cubic Sc₂NiAg (Fm3̄m); r²SCAN; ⟨V_Bader⟩(Sc): 11.5 Å³; ⟨V_Bader⟩(Ni): 22.9 Å³; ⟨V_Bader⟩(Ag): 25.3 Å³
orthorhombic Y₃Co₄Ge₄ (Immm); r²SCAN; ⟨V_Bader⟩(Y): 15.1 Å³; ⟨V_Bader⟩(Co): 16.0 Å³; ⟨V_Bader⟩(Ge): 20.0 Å³